Task: estimate the HSE06 result for Cu on Ti's site in rutile TiO2 (P42/mnm) (remark: less sure for a partly filled d or f shell; the host's gap is unsure; this method missed its lab check).
Answer: transition level above valence band (-1/-2) 0.95 eV, transition level below conduction band (-1/-2) 2.46 eV, transition level above valence band (-2/-3) 2.92 eV and transition level below conduction band (-2/-3) 0.49 eV

Task: estimate the a collision-limit estimate on r2SCAN-D4//PBE0-D3(BJ) result for the gas-phase reaction Ga(tfac) → Ga + tfac (tfac: trifluoroacetylacetonato) (remark: not checked against measurements).
Answer: log10 of an upper bound on the high-pressure rate constant in s⁻¹ (200 °C) -30.1, log10 of an upper bound on the high-pressure rate constant in s⁻¹ (300 °C) -21.8 and log10 of an upper bound on the high-pressure rate constant in s⁻¹ (400 °C) -16.0

Q: What does r2SCAN ΔSCF on r2SCAN+rVV10 geometries give for a C atom (bonded to H and 2 C; one of 3 alike) of intact adsorbed pyridine on Si(100)-(2×1), with one F on each dimer atom (coverage 0.85 per nm²) (remark: not checked against measurements; at best metastable, as a reacted form is lower)?
A: The initial-state part of the C 1s shift (relative to C bonded to H and 2 C in gaseous pyridine, 1.39 and 1.39 Å from its heavy neighbours) is 2.63 eV.

Q: What does DD-r2SCAN give for a C atom occupying a N lattice site (C_N) in β-Si3N4 (on the N site with 3 Si neighbours at a mean 1.73 Å, net spin 0 μB at charge +1 and 1 μB at charge 0)?
A: The transition level above valence band (+1/0) is 1.37 eV and the transition level below conduction band (+1/0) is 5.58 eV.

Task: estimate the PBEsol result for P42/nmc-phase ZrO2 whose cation sites are 6.25% Pb and whose O sites are 3.12% vacant, the vacancies compensating the dopant (stress-free, one quasi-random Zr30Pb2O62 cell) (remark: not checked against measurements).
Answer: shortest edge of the pseudocubic cell 5.104 Å, middle edge of the pseudocubic cell 5.145 Å and longest edge of the pseudocubic cell 5.145 Å

Task: estimate the harmonic transition-state theory on rev-vdW-DF2 result for the reaction CuCl* + SiH3* → Cu* + SiH3Cl* on Cu(111) (remark: this method missed its lab check on barriers; the saddle is only one stage's, and another may be higher; DFT didn't follow the whole path).
Answer: log10 of the forward rate constant in s⁻¹ (200 °C, per site at unit coverages) 5.8, log10 of the forward rate constant in s⁻¹ (300 °C, per site at unit coverages) 6.8, log10 of the forward rate constant in s⁻¹ (400 °C, per site at unit coverages) 7.5 and log10 of the backward rate constant in s⁻¹ (300 °C, per site at unit coverages) 12.2

Q: What does LAK on r2SCAN geometries give for a Zn atom (bonded to 6 O; 3.35 Å from the defect) at an O vacancy holding one H (charge +1; as H on metal; the missing O was bonded to 1 In and 3 Zn; nearest metals Zn at 1.9 Å, Zn at 1.9 Å, Zn at 1.9 Å, In at 2.4 Å and Zn at 3.4 Å) in amorphous phase of In-Ga-Zn-O with 1:1:4 cation stoichiometry (remark: such values missed their lab check; a learned potential made the glass)?
A: The quadrupole coupling C_Q of ⁶⁷Zn is 15.2 MHz.

Task: estimate the rev-vdW-DF2//r2SCAN+rVV10 result for the etch step (*NH)2(*O)SiF + CH3F(g) → (*NH)(*O)SiF2 + *NH(CH3) (CH3F breaking the Si-N back bond; NH in place of two of the site's O neighbours) on α-cristobalite SiO2(101) with a single-silanol density of 4.9 × 10^14 cm⁻² (1.63 nm² cell) (remark: r2SCAN+rVV10 missed its lab check on barriers; a lower path may exist).
Answer: activation barrier (from the adsorbed state) 2.91 eV, transition-state energy (relative to the separated reactants) 2.47 eV and reverse barrier (from an intermediate) 2.48 eV